According to r²SCAN+SOC, monoclinic KInAs in #12 has a valence-band spin splitting Δv of 0.00 meV, an α (VB spin splitting) of 0.00 eV Å, a spin-orbit-induced spin splitting in the conduction band of 0.00 meV and a conduction band spin splitting parameter αc of 0.00 eV Å. At the r²SCAN+SOC level, monoclinic K2Ge3Cl8 in #12 shows a valence-band spin splitting Δv of 0.00 meV, an α (VB spin splitting) of 0.00 eV Å, a spin-orbit-induced spin splitting in the conduction band of 0.00 meV and a conduction band spin splitting parameter αc of 0.00 eV Å. According to r²SCAN+SOC, Ge2As2O7 in P-1 has a valence-band spin splitting Δv of 0.00 meV, an α (VB spin splitting) of 0.00 eV Å, a spin-orbit-induced spin splitting in the conduction band of 0.00 meV and a conduction band spin splitting parameter αc of 0.00 eV Å. According to r²SCAN+SOC, KCaTaS4 in P21/m has a valence-band spin splitting Δv of 0.00 meV, an α (VB spin splitting) of 0.00 eV Å, a spin-orbit-induced spin splitting in the conduction band of 0.00 meV and a conduction band spin splitting parameter αc of 0.00 eV Å.